| formula | symmetry | theory | formation energy [eV per atom] |
|---|---|---|---|
| tetragonal Cr<sub>2</sub>SiO<sub>5</sub> | I4<sub>1</sub>/amd, No. 141 | r2SCAN meta-GGA | -2.65 |
| monoclinic In<sub>2</sub>Rh<sub>2</sub>CaLi | P2<sub>1</sub>/m, No. 11 | r2SCAN meta-GGA | -0.44 |